Relaxed structures from a DFT study of interstitial N at the 1/2⟨111⟩ edge dislocation in W (Im-3m)

They can include metastable forms and reference structures, such as a clean host or a free molecule. Learned potentials proposed many of the starting structures, and made any amorphous part.

The defect in the dipole's cell (NW609), relaxed in PBEsol with the first 430 atoms held:
610
Lattice="39.8148 0 0 0.4843 31.2347 -2.5757 0 0 7.7272" pbc="T T T"
W 19.298 15.622 -1.289
W 0.711 15.689 -1.291
W 3.355 15.82 -1.294
W 16.659 15.759 -1.286
W 6.01 15.929 -1.294
W 14.012 15.882 -1.284
W 8.679 15.984 -1.291
W 11.351 15.967 -1.287
W 0.592 20.234 -1.29
W 19.429 20.182 -1.291
W 3.272 20.339 -1.292
W 16.762 20.297 -1.286
W 5.967 20.417 -1.292
W 11.377 20.444 -1.288
W 14.076 20.389 -1.286
W 8.672 20.455 -1.29
W 3.152 24.807 -1.289
W 16.925 24.777 -1.291
W 5.909 24.88 -1.291
W 8.663 24.918 -1.29
W 11.415 24.911 -1.289
W 14.168 24.861 -1.289
W 19.92 29.047 -1.291
W 40.011 29.091 -1.287
W 3.028 29.21 -1.289
W 17.08 29.177 -1.29
W 5.849 29.31 -1.29
W 14.257 29.289 -1.29
W 8.653 29.368 -1.291
W 11.45 29.361 -1.29
W 5.374 9.097 -0.057
W 7.901 9.272 -0.063
W 0.574 0.068 -0.001
W 17.627 0.074 -0.002
W 3.426 0.197 -0.001
W 14.772 0.211 -0.003
W 6.273 0.311 -0.003
W 11.928 0.324 0
W 9.102 0.365 -0.002
W 26.237 4.12 -0.001
W 29.012 4.095 0
W 31.789 4.123 0.001
W 23.455 4.192 0
W 34.573 4.195 0
W 20.657 4.295 0.002
W 37.372 4.295 -0.003
W 0.37 4.408 -0.006
W 17.84 4.415 0.005
W 3.21 4.536 -0.01
W 14.991 4.553 0.006
W 6.105 4.687 -0.01
W 12.079 4.715 -0.001
W 9.093 4.819 0
W 23.569 8.638 -0.002
W 26.292 8.576 -0.002
W 29.019 8.553 -0.001
W 31.748 8.574 0.001
W 34.474 8.634 0.002
W 20.855 8.729 0.001
W 37.193 8.722 -0.002
W 18.154 8.838 0.008
W 39.901 8.827 -0.008
W 2.76 8.949 -0.023
W 15.489 8.968 0.026
W 10.375 9.293 0.041
W 29.024 13.022 -0.001
W 31.713 13.048 0.002
W 23.664 13.137 -0.005
W 26.338 13.055 -0.004
W 34.39 13.124 0.003
W 37.052 13.234 0.002
W 21.007 13.252 -0.003
W 18.364 13.384 -0.001
W 39.701 13.363 0
W 2.523 13.502 -0.004
W 15.731 13.528 0.002
W 5.157 13.643 -0.005
W 7.801 13.742 -0.004
W 13.098 13.666 0.002
W 10.452 13.753 0
W 18.472 17.949 0.001
W 39.592 17.923 -0.003
W 2.43 18.047 -0.005
W 5.097 18.148 -0.005
W 15.82 18.071 0.002
W 7.779 18.21 -0.003
W 10.468 18.217 0
W 13.151 18.166 0.002
W 18.644 22.481 -0.005
W 2.308 22.552 -0.002
W 5.031 22.632 -0.004
W 15.933 22.578 -0.001
W 7.758 22.681 -0.003
W 10.486 22.687 -0.001
W 13.212 22.651 0
W 18.875 26.91 -0.005
W 2.158 26.983 0
W 16.072 27.02 -0.002
W 4.952 27.076 -0.002
W 7.733 27.134 -0.003
W 10.508 27.145 -0.002
W 13.285 27.104 -0.001
W 38.972 31.217 -0.001
W 12.895 9.13 0.063
W 7.845 6.914 1.249
W 22.458 2.027 1.288
W 36.509 2.071 1.286
W 19.623 2.152 1.289
W 39.346 2.193 1.285
W 2.385 2.325 1.284
W 16.77 2.29 1.288
W 13.895 2.44 1.286
W 5.261 2.468 1.286
W 8.141 2.579 1.282
W 11.014 2.568 1.288
W 28.098 6.325 1.287
W 30.85 6.332 1.288
W 22.591 6.436 1.289
W 25.346 6.362 1.287
W 33.605 6.383 1.288
W 19.829 6.534 1.292
W 36.365 6.465 1.286
W 17.058 6.646 1.3
W 39.13 6.564 1.281
W 2.091 6.674 1.271
W 4.908 6.789 1.259
W 14.248 6.765 1.31
W 11.331 6.902 1.325
W 25.418 10.831 1.284
W 28.12 10.79 1.286
W 30.826 10.796 1.288
W 33.528 10.847 1.29
W 22.728 10.913 1.284
W 36.219 10.936 1.29
W 20.054 11.022 1.287
W 38.894 11.047 1.287
W 17.401 11.149 1.293
W 1.731 11.175 1.279
W 4.355 11.326 1.27
W 14.775 11.3 1.302
W 6.958 11.479 1.267
W 9.565 11.543 1.288
W 12.173 11.461 1.306
W 22.818 15.442 1.283
W 20.178 15.576 1.285
W 38.766 15.598 1.287
W 1.592 15.734 1.284
W 17.539 15.714 1.289
W 14.896 15.844 1.292
W 4.239 15.86 1.281
W 12.24 15.945 1.29
W 6.899 15.955 1.283
W 9.57 15.986 1.287
W 1.483 20.271 1.284
W 17.653 20.261 1.288
W 4.169 20.369 1.283
W 6.868 20.435 1.285
W 12.278 20.431 1.289
W 14.973 20.361 1.29
W 9.574 20.457 1.287
W 1.309 24.746 1.289
W 17.845 24.745 1.283
W 4.072 24.835 1.286
W 15.086 24.836 1.286
W 6.828 24.898 1.285
W 9.58 24.921 1.286
W 12.332 24.899 1.287
W 1.141 29.131 1.288
W 18.025 29.135 1.285
W 3.97 29.246 1.286
W 6.786 29.336 1.285
W 12.383 29.343 1.285
W 15.196 29.255 1.286
W 9.586 29.374 1.285
W 3.644 8.994 2.544
W 6.228 9.16 2.504
W 8.746 9.3 2.54
W 18.579 0.028 2.575
W 1.525 0.112 2.575
W 4.377 0.238 2.574
W 15.724 0.166 2.573
W 7.218 0.338 2.571
W 12.874 0.291 2.574
W 10.042 0.362 2.574
W 27.163 4.106 2.575
W 29.937 4.099 2.576
W 32.716 4.143 2.576
W 24.384 4.164 2.575
W 35.505 4.226 2.575
W 21.591 4.258 2.577
W 38.308 4.331 2.572
W 1.313 4.449 2.568
W 18.781 4.373 2.579
W 15.946 4.505 2.583
W 4.167 4.583 2.566
W 7.089 4.737 2.574
W 13.058 4.661 2.581
W 10.076 4.81 2.566
W 24.476 8.614 2.573
W 27.2 8.563 2.574
W 29.928 8.555 2.576
W 32.656 8.59 2.577
W 21.758 8.696 2.575
W 35.381 8.661 2.577
W 19.052 8.8 2.581
W 38.098 8.755 2.572
W 0.982 8.865 2.564
W 16.375 8.921 2.593
W 13.754 9.07 2.625
W 11.222 9.255 2.642
W 27.232 13.038 2.573
W 29.921 13.024 2.576
W 24.554 13.105 2.571
W 32.607 13.068 2.578
W 21.891 13.211 2.572
W 35.28 13.158 2.579
W 19.244 13.339 2.574
W 37.936 13.276 2.577
W 0.766 13.408 2.574
W 16.608 13.479 2.577
W 3.401 13.55 2.571
W 13.976 13.623 2.578
W 6.037 13.683 2.571
W 11.336 13.732 2.577
W 8.685 13.758 2.573
W 19.353 17.905 2.576
W 0.66 17.966 2.572
W 16.705 18.033 2.577
W 3.317 18.084 2.57
W 14.043 18.138 2.578
W 5.99 18.174 2.571
W 8.675 18.219 2.573
W 11.364 18.205 2.576
W 16.838 22.548 2.574
W 3.215 22.581 2.572
W 14.12 22.63 2.576
W 5.939 22.653 2.572
W 8.667 22.688 2.573
W 11.395 22.68 2.575
W 3.09 27.016 2.574
W 17.005 26.986 2.572
W 5.88 27.1 2.573
W 8.658 27.144 2.573
W 11.433 27.137 2.574
W 14.212 27.08 2.574
W 20.015 31.216 2.575
W 3.022 6.712 3.841
W 5.87 6.835 3.829
W 5.223 11.382 3.842
W 7.826 11.514 3.846
W 20.57 2.109 3.864
W 37.454 2.111 3.861
W 0.48 2.236 3.86
W 17.724 2.243 3.864
W 3.342 2.372 3.86
W 14.856 2.39 3.862
W 6.223 2.512 3.862
W 11.973 2.532 3.86
W 9.099 2.584 3.859
W 26.263 6.345 3.862
W 29.015 6.322 3.863
W 31.768 6.345 3.864
W 23.51 6.408 3.863
W 34.524 6.407 3.863
W 20.75 6.499 3.866
W 37.286 6.497 3.86
W 0.238 6.599 3.854
W 17.984 6.607 3.872
W 15.193 6.724 3.884
W 8.96 6.919 3.85
W 12.319 6.864 3.899
W 26.318 10.813 3.861
W 29.022 10.786 3.862
W 31.728 10.808 3.864
W 23.624 10.882 3.859
W 34.427 10.874 3.866
W 20.943 10.983 3.861
W 37.113 10.971 3.865
W 18.283 11.105 3.866
W 39.78 11.088 3.86
W 2.609 11.222 3.852
W 15.648 11.246 3.874
W 13.041 11.413 3.883
W 10.437 11.53 3.874
W 21.058 15.53 3.86
W 37.005 15.508 3.865
W 39.646 15.643 3.862
W 18.419 15.668 3.863
W 2.473 15.778 3.858
W 15.778 15.802 3.867
W 5.124 15.897 3.857
W 13.127 15.916 3.867
W 7.788 15.974 3.86
W 10.46 15.981 3.864
W 18.542 20.222 3.863
W 2.377 20.306 3.859
W 15.868 20.331 3.865
W 5.068 20.395 3.859
W 7.77 20.447 3.861
W 13.178 20.412 3.865
W 10.476 20.453 3.863
W 18.767 24.71 3.857
W 2.231 24.778 3.863
W 16.005 24.808 3.861
W 4.99 24.859 3.861
W 7.746 24.911 3.861
W 10.498 24.919 3.862
W 13.25 24.882 3.862
W 18.971 29.092 3.86
W 2.086 29.171 3.863
W 16.137 29.217 3.861
W 4.91 29.28 3.861
W 13.319 29.319 3.861
W 7.72 29.356 3.861
W 10.518 29.371 3.861
W 16.676 0.12 5.149
W 5.325 0.277 5.149
W 13.822 0.253 5.149
W 8.161 0.356 5.148
W 36.438 4.259 5.149
W 39.246 4.369 5.146
W 2.259 4.491 5.142
W 5.133 4.634 5.141
W 11.078 4.768 5.137
W 25.384 8.593 5.149
W 39.001 8.79 5.146
W 1.873 8.905 5.135
W 4.513 9.043 5.108
W 7.064 9.223 5.073
W 28.128 13.027 5.149
W 25.445 13.078 5.147
W 22.777 13.173 5.147
W 20.125 13.295 5.148
W 1.645 13.455 5.149
W 4.278 13.598 5.146
W 6.918 13.717 5.147
W 1.544 18.008 5.147
W 4.206 18.118 5.146
W 6.884 18.195 5.147
W 17.742 22.515 5.148
W 4.122 22.608 5.147
W 6.848 22.669 5.148
W 17.939 26.949 5.147
W 6.806 27.119 5.148
W 9.583 27.148 5.149
W 15.141 27.052 5.149
W 39.438 0.025 5.15
W 2.475 0.155 5.151
W 10.984 0.347 5.151
W 25.311 4.14 5.151
W 28.088 4.098 5.151
W 30.863 4.108 5.152
W 22.524 4.224 5.152
W 33.644 4.167 5.151
W 19.72 4.334 5.154
W 16.896 4.459 5.158
W 14.028 4.606 5.156
W 8.095 4.783 5.159
W 28.11 8.556 5.15
W 30.838 8.562 5.152
W 33.565 8.611 5.153
W 22.663 8.666 5.15
W 36.287 8.69 5.151
W 19.952 8.763 5.154
W 17.263 8.878 5.163
W 14.616 9.017 5.187
W 12.057 9.2 5.225
W 9.556 9.3 5.156
W 30.817 13.033 5.152
W 33.499 13.094 5.154
W 36.167 13.195 5.154
W 38.819 13.319 5.152
W 17.486 13.431 5.151
W 14.854 13.577 5.154
W 12.218 13.703 5.154
W 9.568 13.762 5.15
W 20.233 17.86 5.15
W 17.589 17.992 5.153
W 14.932 18.106 5.154
W 9.572 18.221 5.15
W 12.259 18.189 5.153
W 1.403 22.52 5.151
W 15.027 22.606 5.151
W 9.577 22.69 5.15
W 12.304 22.668 5.151
W 1.223 26.947 5.152
W 4.022 27.047 5.15
W 12.358 27.123 5.15
W 20.968 31.17 5.151
W 35.567 2.032 6.438
W 21.515 2.067 6.44
W 18.675 2.197 6.44
W 38.399 2.151 6.436
W 1.431 2.28 6.436
W 15.814 2.339 6.439
W 4.301 2.42 6.437
W 12.933 2.49 6.436
W 7.182 2.55 6.436
W 10.057 2.582 6.439
W 27.181 6.332 6.438
W 29.933 6.325 6.439
W 24.428 6.383 6.439
W 32.686 6.362 6.44
W 35.444 6.435 6.438
W 21.671 6.467 6.441
W 38.208 6.53 6.435
W 1.163 6.636 6.426
W 18.907 6.569 6.446
W 3.961 6.749 6.413
W 6.849 6.882 6.393
W 27.219 10.799 6.437
W 29.924 10.788 6.439
W 32.629 10.825 6.441
W 21.835 10.947 6.436
W 24.52 10.855 6.435
W 35.324 10.903 6.442
W 38.005 11.008 6.439
W 0.849 11.131 6.433
W 19.167 11.063 6.44
W 16.523 11.196 6.447
W 3.483 11.273 6.424
W 6.089 11.435 6.417
W 8.694 11.537 6.429
W 21.938 15.485 6.435
W 37.886 15.553 6.44
W 16.128 6.685 6.456
W 13.293 6.811 6.466
W 10.273 6.922 6.451
W 13.906 11.357 6.457
W 11.304 11.501 6.455
W 27.283 19.73 -1.294
W 29.901 19.713 -1.274
W 32.497 19.831 -1.276
W 24.68 19.881 -1.299
W 22.067 20.045 -1.293
W 35.112 19.975 -1.281
W 37.747 20.11 -1.288
W 28.118 24.223 -1.285
W 25.243 24.426 -1.298
W 31.8 24.385 -1.251
W 34.673 24.496 -1.277
W 22.451 24.559 -1.303
W 37.447 24.605 -1.284
W 0.393 24.711 -1.287
W 19.684 24.675 -1.295
W 28.553 28.635 -1.289
W 25.671 28.742 -1.283
W 31.424 28.696 -1.297
W 34.313 28.837 -1.297
W 22.781 28.907 -1.288
W 37.174 28.969 -1.29
W 26.375 17.532 0.001
W 29.026 17.48 0.002
W 31.678 17.532 0.004
W 23.738 17.662 -0.002
W 34.314 17.653 0.002
W 21.109 17.81 -0.001
W 36.95 17.788 0
W 29.019 21.921 0.038
W 26.516 22.031 -0.046
W 23.962 22.221 -0.024
W 34.086 22.206 0.024
W 36.728 22.337 0.008
W 21.324 22.365 -0.01
W 39.414 22.449 0.001
W 27.526 26.449 0.02
W 30.535 26.49 0.021
W 24.555 26.643 -0.002
W 33.497 26.625 -0.006
W 21.694 26.788 -0.007
W 36.356 26.758 0.001
W 39.172 26.874 0.001
W 27.615 30.884 -0.001
W 30.436 30.883 0.001
W 24.779 30.986 0.002
W 33.275 30.973 -0.007
W 21.921 31.125 0.001
W 36.126 31.093 -0.004
W 31.525 22.028 0.084
W 25.28 1.921 1.288
W 28.079 1.866 1.288
W 30.874 1.887 1.287
W 33.685 1.966 1.286
W 25.469 15.324 1.284
W 28.137 15.26 1.287
W 30.809 15.272 1.29
W 33.473 15.349 1.291
W 36.122 15.466 1.289
W 28.153 19.704 1.285
W 30.768 19.728 1.307
W 25.544 19.819 1.276
W 33.372 19.866 1.302
W 22.939 19.992 1.281
W 35.987 20.022 1.292
W 20.309 20.137 1.285
W 38.632 20.152 1.287
W 29.756 24.311 1.303
W 26.232 24.367 1.259
W 32.803 24.414 1.282
W 23.384 24.518 1.274
W 35.602 24.534 1.298
W 20.605 24.638 1.279
W 38.368 24.642 1.29
W 29.501 28.648 1.295
W 26.631 28.7 1.295
W 32.395 28.753 1.274
W 23.738 28.857 1.29
W 35.268 28.882 1.282
W 20.871 29.003 1.286
W 38.123 29.011 1.287
W 27.355 21.973 2.537
W 24.826 22.164 2.54
W 31.564 26.555 2.544
W 27.259 17.504 2.577
W 29.912 17.486 2.581
W 24.616 17.614 2.575
W 32.558 17.566 2.58
W 35.193 17.695 2.579
W 21.987 17.763 2.575
W 37.829 17.833 2.574
W 29.836 21.937 2.626
W 32.369 22.083 2.626
W 22.21 22.321 2.563
W 34.96 22.25 2.595
W 19.54 22.443 2.57
W 37.62 22.375 2.58
W 0.502 22.485 2.576
W 28.53 26.388 2.596
W 25.523 26.59 2.565
W 22.644 26.742 2.57
W 34.462 26.674 2.573
W 37.299 26.799 2.576
W 19.811 26.873 2.57
W 40.107 26.911 2.576
W 25.729 30.942 2.578
W 28.555 30.87 2.579
W 31.379 30.904 2.577
W 34.224 31.012 2.571
W 22.874 31.078 2.578
W 37.075 31.135 2.572
W 30.988 24.316 3.704
W 27.133 24.3 3.817
W 24.327 24.477 3.846
W 26.215 1.896 3.864
W 29.008 1.865 3.864
W 31.808 1.908 3.863
W 23.402 1.987 3.864
W 34.626 2 3.862
W 26.357 15.296 3.861
W 29.028 15.256 3.864
W 31.698 15.291 3.867
W 23.7 15.397 3.859
W 34.357 15.385 3.867
W 29.03 19.692 3.87
W 26.412 19.768 3.852
W 31.631 19.782 3.89
W 23.813 19.941 3.856
W 34.239 19.924 3.875
W 21.189 20.092 3.859
W 36.866 20.067 3.866
W 39.518 20.193 3.862
W 33.749 24.458 3.879
W 21.526 24.599 3.853
W 36.528 24.569 3.87
W 39.288 24.677 3.866
W 27.599 28.64 3.87
W 30.459 28.653 3.87
W 24.703 28.801 3.867
W 33.356 28.794 3.855
W 36.225 28.927 3.86
W 21.824 28.957 3.863
W 39.069 29.052 3.864
W 22.863 17.712 5.149
W 38.71 17.878 5.149
W 28.173 21.879 5.136
W 25.679 22.108 5.113
W 23.092 22.274 5.131
W 20.435 22.404 5.144
W 32.544 26.581 5.144
W 23.594 26.695 5.145
W 20.751 26.832 5.145
W 32.325 30.934 5.149
W 35.176 31.052 5.147
W 38.026 31.177 5.149
W 28.143 17.486 5.154
W 30.796 17.506 5.157
W 25.495 17.571 5.151
W 33.436 17.608 5.156
W 36.071 17.743 5.152
W 30.655 22.062 5.227
W 33.21 22.159 5.192
W 35.841 22.294 5.163
W 38.515 22.412 5.154
W 29.553 26.307 5.153
W 26.508 26.51 5.163
W 35.414 26.717 5.154
W 38.235 26.837 5.153
W 26.675 30.908 5.151
W 29.494 30.866 5.153
W 23.828 31.03 5.154
N 29.988 24.17 5.48
W 27.147 1.877 6.44
W 29.941 1.872 6.44
W 32.746 1.934 6.438
W 24.341 1.952 6.44
W 27.246 15.274 6.437
W 29.919 15.259 6.441
W 32.586 15.317 6.443
W 24.583 15.358 6.435
W 35.24 15.424 6.442
